{"compound": "Y2PtIn", "space_group": "P4/mmm", "system": "(110) surface, 10.0 Å film", "method": "r2SCAN", "work function [eV]": 3.4}
{"compound": "In2Al2P3As", "space_group": "Cmm2", "method": "HSE06", "calculated widest gap near the Fermi level [eV]": 1.958, "calculated gap between filled and empty levels [eV]": 1.958}
{"compound": "NiAgF2", "space_group": "R-3m", "system": "(11-20) surface, 7.3 Å film", "method": "r2SCAN", "work function [eV]": 4.0}
{"compound": "Mo2Ru3Co3", "space_group": "P-6m2", "system": "substitutional niobium on the molybdenum site (site 2 of 2), 1 out of 6", "method": "OFR2", "remark": "doubtful: it includes the strain energy of another functional's geometry", "substitution energy [eV]": -0.3}